compound; space group; system; method; remark; result
SrF2 (111); -; top Sr atom (originally bonded to 7 F) carrying 2 py (py = pyridine), 1.29 nm² cell; r2SCAN+rVV10; "a state may be metastable; crowded by its periodic images"; "Sr Bader charge 1.73 e; overall QTAIM (Bader) charge of the ligands 0.02 e; Δz(Sr), outward positive 0.23 Å; shortest Sr-surface bond distance, d_min 2.49 Å; Nb(Sr–surface), remaining 7"
Ga3AlP4; P-43m; Sr on Ga's site, an ordered alloy; r²SCAN; -; "Bader charge of the Sr atom in charge state +1 1.44 e; Bader charge of the Sr atom in charge state 0 1.41 e; Bader charge of the Sr atom in charge state -1 1.40 e"
ferroelectric LiNbO3; -; substitutional strontium on the niobium site (Sr_Nb); r²SCAN; -; "Bader charge of the Sr atom in charge state +3 1.67 e; Bader charge of the Sr atom in charge state +1 1.64 e; Bader charge of the Sr atom in charge state -1 1.61 e; Bader charge of the Sr atom in charge state -3 1.59 e"